Computed values

Al2Ti in Cmmm, antisite disorder, long-range order parameter 0.74, where 1 is ordered and 0 random, begun with parallel moments | DFT-PBEsol (remark: relaxed without spin) | shortest Ti–Ti distance: 2.67 Å | shortest Ti–Al distance: 2.67 Å | shortest Al–Al distance: 2.67 Å